Computed values

Y$_6$O$_{10}$ (#12)
functional: r2SCAN meta-GGA
mean atomic volume: 14 Å^3/atom

Co$_2$BaN$_2$ (#164)
functional: r2SCAN meta-GGA
mean atomic volume: 13 Å^3/atom

PdNiBa$_2$O$_5$ (#12)
functional: r²SCAN+U
mean atomic volume: 16 Å^3/atom

MoVC (#129)
functional: r2SCAN meta-GGA
mean atomic volume: 12 Å^3/atom

Ga$_2$GeSi$_2$Te$_3$ (#160)
functional: rev-vdW-DF2
mean atomic volume: 28 Å^3/atom

Sr9LaNi5O20 (I4)
functional: r²SCAN+U
mean atomic volume: 13 Å^3/atom

Li4NbO5 (P-1)
functional: r2SCAN meta-GGA
mean atomic volume: 9 Å^3/atom

MnZrSi (#189)
functional: r2SCAN meta-GGA
mean atomic volume: 16 Å^3/atom

Ga$_2$SiN$_3$ (#58)
functional: r2SCAN meta-GGA
mean atomic volume: 12 Å^3/atom

BiAsS$_3$ (#14)
functional: r²SCAN+rVV10
mean atomic volume: 24 Å^3/atom

GaSc$_2$N$_3$ (#164)
functional: r2SCAN meta-GGA
mean atomic volume: 11 Å^3/atom

Ti$_2$SrH$_6$ (#8)
functional: r2SCAN meta-GGA
mean atomic volume: 10 Å^3/atom

B$_5$O$_3$N$_3$ (#59)
functional: r2SCAN meta-GGA
mean atomic volume: 10 Å^3/atom

W$_2$InYN$_6$ (#60)
functional: r2SCAN meta-GGA
mean atomic volume: 15 Å^3/atom

In$_3$Ni$_2$Sc$_4$Si (#10)
functional: r2SCAN meta-GGA
mean atomic volume: 19 Å^3/atom

Bi$_2$GeSe$_5$ (#62)
functional: r2SCAN meta-GGA
mean atomic volume: 28 Å^3/atom